Compound & Symmetry & Method & Result \\
\hline
Y₂SeS₂ & Immm & r2SCAN+rVV10 & Y rms displacement from equilibrium along a, ⟨u_a²⟩^(1/2), at 298 K 0.081 Å; root-mean-square displacement of yttrium atoms along b at 298 K 0.085 Å; r.m.s. amplitude of thermal vibration of Y along the c-axis at T = 298 K 0.097 Å; Se rms displacement from equilibrium along a, ⟨u_a²⟩^(1/2), at 298 K 0.080 Å; root-mean-square displacement of selenium atoms along b at 298 K 0.193 Å; r.m.s. amplitude of thermal vibration of Se along the c-axis at T = 298 K 0.090 Å \\
BaLaCuSe2S & Cmcm & r2SCAN+rVV10 & Ba rms displacement from equilibrium along a, ⟨u_a²⟩^(1/2), at 298 K 0.089 Å; root-mean-square displacement of barium atoms along b at 298 K 0.099 Å; r.m.s. amplitude of thermal vibration of Ba along the c-axis at T = 298 K 0.131 Å; La rms displacement from equilibrium along a, ⟨u_a²⟩^(1/2), at 298 K 0.079 Å; root-mean-square displacement of lanthanum atoms along b at 298 K 0.102 Å; r.m.s. amplitude of thermal vibration of La along the c-axis at T = 298 K 0.081 Å \\
In₂(CN₂)₃ & R3̄c & DFT-r2SCAN & r.m.s. amplitude of thermal vibration of In along the c-axis at T = 298 K 0.072 Å; u_rms of In perpendicular to c at 298 K 0.091 Å; r.m.s. amplitude of thermal vibration of C along the c-axis at T = 298 K 0.079 Å; u_rms of C perpendicular to c at 298 K 0.101 Å; r.m.s. amplitude of thermal vibration of N along the c-axis at T = 298 K 0.084 Å; u_rms of N perpendicular to c at 298 K 0.120 Å \\
Ba₇In(BO₃)₆ & R3̄ & DFT-r2SCAN & r.m.s. amplitude of thermal vibration of Ba along the c-axis at T = 298 K 0.096 Å; u_rms of Ba perpendicular to c at 298 K 0.106 Å; r.m.s. amplitude of thermal vibration of In along the c-axis at T = 298 K 0.079 Å; u_rms of In perpendicular to c at 298 K 0.082 Å; r.m.s. amplitude of thermal vibration of B along the c-axis at T = 298 K 0.088 Å; u_rms of B perpendicular to c at 298 K 0.094 Å \\
MgSeO₄ (magnesium selenate) & Pnma & DFT-r2SCAN & Mg rms displacement from equilibrium along a, ⟨u_a²⟩^(1/2), at 298 K 0.095 Å; root-mean-square displacement of magnesium atoms along b at 298 K 0.091 Å; r.m.s. amplitude of thermal vibration of Mg along the c-axis at T = 298 K 0.101 Å; Se rms displacement from equilibrium along a, ⟨u_a²⟩^(1/2), at 298 K 0.067 Å; root-mean-square displacement of selenium atoms along b at 298 K 0.077 Å; r.m.s. amplitude of thermal vibration of Se along the c-axis at T = 298 K 0.071 Å \\
CaBi(BO₃)₂ & R3̄ & DFT-r2SCAN & r.m.s. amplitude of thermal vibration of Ca along the c-axis at T = 298 K 0.080 Å; u_rms of Ca perpendicular to c at 298 K 0.084 Å; r.m.s. amplitude of thermal vibration of Bi along the c-axis at T = 298 K 0.076 Å; u_rms of Bi perpendicular to c at 298 K 0.068 Å; r.m.s. amplitude of thermal vibration of B along the c-axis at T = 298 K 0.090 Å; u_rms of B perpendicular to c at 298 K 0.075 Å \\
Ca₃NiTiO₆ & R3̄c & r2SCAN+U & r.m.s. amplitude of thermal vibration of O along the c-axis at T = 298 K 0.082 Å; u_rms of O perpendicular to c at 298 K 0.088 Å \\
MnP-type cobalt monophosphide & - & DFT-r2SCAN & Co rms displacement from equilibrium along a, ⟨u_a²⟩^(1/2), at 298 K 0.056 Å; root-mean-square displacement of cobalt atoms along b at 298 K 0.070 Å; r.m.s. amplitude of thermal vibration of Co along the c-axis at T = 298 K 0.061 Å; P rms displacement from equilibrium along a, ⟨u_a²⟩^(1/2), at 298 K 0.063 Å; root-mean-square displacement of phosphorus atoms along b at 298 K 0.061 Å; r.m.s. amplitude of thermal vibration of P along the c-axis at T = 298 K 0.060 Å \\
KZn₂(BO₃)Cl₂ & R32 & DFT-r2SCAN & r.m.s. amplitude of thermal vibration of K along the c-axis at T = 298 K 0.219 Å; u_rms of K perpendicular to c at 298 K 0.180 Å; r.m.s. amplitude of thermal vibration of Zn along the c-axis at T = 298 K 0.149 Å; u_rms of Zn perpendicular to c at 298 K 0.095 Å; r.m.s. amplitude of thermal vibration of B along the c-axis at T = 298 K 0.149 Å; u_rms of B perpendicular to c at 298 K 0.085 Å \\
BeZnSn₂As₄ & I4̄2m & DFT-r2SCAN & r.m.s. amplitude of thermal vibration of Be along the c-axis at T = 298 K 0.102 Å; u_rms of Be perpendicular to c at 298 K 0.102 Å; r.m.s. amplitude of thermal vibration of Zn along the c-axis at T = 298 K 0.108 Å; u_rms of Zn perpendicular to c at 298 K 0.104 Å; r.m.s. amplitude of thermal vibration of Sn along the c-axis at T = 298 K 0.091 Å; u_rms of Sn perpendicular to c at 298 K 0.090 Å \\
Dy₂Cu(SO₄)₂(TeO₃)₂ & P1̄ & DFT-r2SCAN & O rms displacement from equilibrium along a, ⟨u_a²⟩^(1/2), at 298 K 0.104 Å; root-mean-square displacement of oxygen atoms along b at 298 K 0.104 Å; r.m.s. amplitude of thermal vibration of O along the c-axis at T = 298 K 0.103 Å \\
Mg₂NiNb₂O₈ & C2/c & r2SCAN+U & Nb rms displacement from equilibrium along a, ⟨u_a²⟩^(1/2), at 298 K 0.062 Å; root-mean-square displacement of niobium atoms along b at 298 K 0.063 Å; r.m.s. amplitude of thermal vibration of Nb along the c-axis at T = 298 K 0.059 Å; O rms displacement from equilibrium along a, ⟨u_a²⟩^(1/2), at 298 K 0.079 Å; root-mean-square displacement of oxygen atoms along b at 298 K 0.076 Å; r.m.s. amplitude of thermal vibration of O along the c-axis at T = 298 K 0.074 Å \\